{"formula": "YScAl₂N₄", "sg": "P2/m", "xc": "SevenNet-0 (machine-learned potential)", "remark": "without LO-TO splitting", "top zone-centre optical mode [1/cm]": 725}
{"formula": "PtPdNi₂Si₄", "sg": "Pm", "xc": "GGA-PBEsol", "unit-cell edge length a [Å]": 5.339, "lattice constant b [Å]": 3.462, "cell parameter along the c axis [Å]": 5.777, "crystallographic density Dx [g/cm^3]": 8.260, "mean nearest-neighbor separation [Å]": 2.339, "conventional unit cell angle β [degrees]": 90.03}
{"formula": "Mg₆O₅S", "sg": "P2/m", "xc": "DFT-LDA", "remark": "doubtful: it includes the strain energy of another functional's geometry", "E_form [eV atom⁻¹]": -2.80}
{"formula": "FePd", "sg": "R-3m", "xc": "PET-OMat-S (machine-learned potential)", "polycrystalline shear modulus in the Voigt-Reuss-Hill approximation [GPa]": 62.03, "polycrystalline Young's modulus (Hill) [GPa]": 164.6, "elastic stiffness coefficient c11 [GPa]": 241.2, "elastic stiffness coefficient c12 [GPa]": 122.0, "elastic stiffness coefficient c13 [GPa]": 97.70, "elastic stiffness coefficient c33 [GPa]": 311.4}
{"formula": "ScHg₂SbO₆", "sg": "Fm3̄m", "case": "lattice parameters set to ScCd₂SbO₆ values", "xc": "r²SCAN", "computed band gap [eV]": 0.00}
{"formula": "SnGe", "sg": "C2/m", "case": "+4.5% biaxial strain in (010), no Poisson relaxation", "xc": "rSCAN", "remark": "doubtful", "average band velocity magnitude at EF [10⁵ m/s]": 8.860}
{"formula": "Fe₃O₅", "sg": "Amm2", "case": "under +1.5% shear between [010] and [100]", "xc": "GGA-PBE", "net spin moment [μB/atom]": 0.81}
{"formula": "PbSi₇C₈", "sg": "P3m1", "xc": "GFN1-xTB (tight binding)", "elastic stiffness coefficient c13 [GPa]": 79.75, "elastic stiffness coefficient c33 [GPa]": 413.4, "elastic stiffness coefficient c44 [GPa]": 100.5, "Poisson's ratio (Voigt–Reuss–Hill average)": 0.235, "speed of sound (longitudinal, polycrystalline) [km s⁻¹]": 8.985, "speed of sound (shear waves, polycrystal) [km s⁻¹]": 5.285}
{"formula": "marcasite-type iron diphosphide", "xc": "MACE-MPA-0 (machine-learned potential)", "average volume per atom [Å³/atom]": 12.6}
{"formula": "CaCo₂Se₄", "sg": "Fd3̄m", "xc": "GGA-PBEsol", "E_form [eV atom⁻¹]": -0.56}
{"formula": "Ga₂TeSe", "sg": "R3m", "case": "(0001) in-plane biaxial strain of -1%", "xc": "SevenNet-0+D3(BJ) (machine-learned potential)", "lowest Γ-point phonon frequency excluding acoustic modes (imaginary reported as negative) [1/cm]": 39.51}
{"formula": "Ti₁₀V₃Ge", "sg": "P6₃/mmc", "xc": "GGA-PBE", "average volume per atom [Å³/atom]": 16.7}
{"formula": "Sr₂HfSnTe₆", "sg": "P3̄m1", "case": "3 GPa", "xc": "GGA-PBE", "average volume per atom [Å³/atom]": 31.3}
{"formula": "chromium nitride", "sg": "I4/mmm", "case": "lattice parameters set to MoN values", "xc": "r²SCAN+rVV10", "remark": "doubtful", "computed band gap [eV]": 0.00}
{"formula": "Ti₂CSn MAX phase", "sg": "P6₃/mmc", "case": "under +6.75% shear between [0001] and [11̄00]", "xc": "r²SCAN", "computed band gap [eV]": 0.00}
{"formula": "ScYAl2O6", "sg": "I-42m", "xc": "GGA-PBEsol", "computed Eg^dir [eV]": 2.985}